Calculated properties

| crystal | space group | method | result |
|---|---|---|---|
| Ba12PdPt5 | C2/m | r²SCAN+rVV10 | ⟨q_Bader⟩(Ba) 0.86 e; ⟨q_Bader⟩(Pd) -1.60 e; ⟨q_Bader⟩(Pt) -1.75 e |
| V5FeSi2 | P-4m2 | r2SCAN meta-GGA | ⟨q_Bader⟩(V) 0.61 e; ⟨q_Bader⟩(Fe) -0.56 e; ⟨q_Bader⟩(Si) -1.25 e |
| tetragonal TiMnFe₂ | P4/mmm | r2SCAN meta-GGA | ⟨q_Bader⟩(Ti) 1.20 e; ⟨q_Bader⟩(Mn) 0.04 e; ⟨q_Bader⟩(Fe) -0.62 e |
| orthorhombic La₄BiAs₂ | Cmcm | r²SCAN+rVV10 | ⟨q_Bader⟩(La) 1.36 e; ⟨q_Bader⟩(Bi) -1.73 e; ⟨q_Bader⟩(As) -1.86 e |
| triclinic Li₂AlVO₄ | P-1 | r²SCAN+U | ⟨q_Bader⟩(Li) 0.90 e; ⟨q_Bader⟩(Al) 2.58 e; ⟨q_Bader⟩(V) 1.89 e; ⟨q_Bader⟩(O) -1.57 e |
| tetragonal SrTaO₃ | P4/mbm | r2SCAN meta-GGA | ⟨q_Bader⟩(Sr) 1.62 e; ⟨q_Bader⟩(Ta) 2.59 e; ⟨q_Bader⟩(O) -1.40 e |
| tetragonal Rh₅AgGa₄ | P4/mmm | r2SCAN meta-GGA | ⟨q_Bader⟩(Rh) -0.56 e; ⟨q_Bader⟩(Ag) 0.04 e; ⟨q_Bader⟩(Ga) 0.69 e |
| tetragonal ordered Ag₃In₀.₅Ga₀.₅ | P4/mmm | r2SCAN meta-GGA | ⟨q_Bader⟩(Ag) -0.11 e; ⟨q_Bader⟩(In) 0.44 e; ⟨q_Bader⟩(Ga) 0.25 e |